Computed values

With r2SCAN+U, we obtain for Y₂Co₂O₇ (R-3, rhombohedral) an average volume of yttrium atoms by Bader partitioning of 11.6 Å3, an average volume of cobalt atoms by Bader partitioning of 7.0 Å3 and an average volume of oxygen atoms by Bader partitioning of 11.7 Å3.
With r2SCAN+U, we obtain for SrMnF5 (C2/c) an average volume of strontium atoms by Bader partitioning of 17.5 Å3, an average volume of manganese atoms by Bader partitioning of 7.5 Å3 and an average volume of fluorine atoms by Bader partitioning of 15.0 Å3.
With DFT-r2SCAN, we obtain for Ca₃CrN₄ (Pbca, orthorhombic) an average volume of calcium atoms by Bader partitioning of 12.8 Å3, an average volume of chromium atoms by Bader partitioning of 7.6 Å3 and an average volume of nitrogen atoms by Bader partitioning of 17.8 Å3.
With r2SCAN+U, we obtain for Ni2CoO2(BO3) (Pbam) an average volume of nickel atoms by Bader partitioning of 8.4 Å3, an average volume of cobalt atoms by Bader partitioning of 7.4 Å3, an average volume of boron atoms by Bader partitioning of 1.5 Å3 and an average volume of oxygen atoms by Bader partitioning of 10.9 Å3.
With DFT-r2SCAN, we obtain for Y2PtAl3 (R-3m) an average volume of yttrium atoms by Bader partitioning of 16.1 Å3, an average volume of platinum atoms by Bader partitioning of 32.2 Å3 and an average volume of aluminum atoms by Bader partitioning of 17.1 Å3.
With DFT-r2SCAN, we obtain for MgRh₃C (Pm-3m, cubic) an average volume of magnesium atoms by Bader partitioning of 5.5 Å3, an average volume of rhodium atoms by Bader partitioning of 17.7 Å3 and an average volume of carbon atoms by Bader partitioning of 7.1 Å3.
With DFT-r2SCAN, we obtain for Sr₃SeO₆ (Cc, monoclinic) an average volume of strontium atoms by Bader partitioning of 16.0 Å3, an average volume of selenium atoms by Bader partitioning of 6.3 Å3 and an average volume of oxygen atoms by Bader partitioning of 13.4 Å3.
With DFT-r2SCAN, we obtain for Ca₃MgZn₃ (C2/m, monoclinic) an average volume of calcium atoms by Bader partitioning of 17.1 Å3, an average volume of magnesium atoms by Bader partitioning of 12.4 Å3 and an average volume of zinc atoms by Bader partitioning of 39.0 Å3.